Crystal  Symmetry  Method  Result
Al2Co3Si  P-3m1, No. 164  DFT (r2SCAN)  heat of formation -0.53 eV per atom
GaZnAsS  R3m, No. 160  BSE on r²SCAN  X-ray linear dichroism (XLD) at the sulfur K edge 0.14 Mb; BSE depth of the lowest-energy S K-edge XAS peak below the CBM -0.8 eV
SnPtTe  P213, No. 198  DFT (r2SCAN)  κph,a (300 K, r2SCAN BTE) 9.81 W/(m·K); phonon thermal conductivity along b at 300 K from r²SCAN Boltzmann transport calculations 9.81 W/(m·K); lattice thermal conductivity along [001] at 300 K obtained by solving the BTE with r2SCAN force constants 9.81 W/(m·K); phonon mean free path at 50% cumulative lattice thermal conductivity at 300 K (BTE, r2SCAN) 97.3 nm; isotopically pure average lattice thermal conductivity at 300 K (r2SCAN, BTE) 10.04 W/(m·K); four-phonon (4ph) share of scattering among the phonons responsible for heat transport at 300 K from the Peierls–Boltzmann equation in r2SCAN 3.9 %
SnMgAg2Se4  P-42m, No. 111  DFT (r2SCAN)  heat of formation -0.57 eV per atom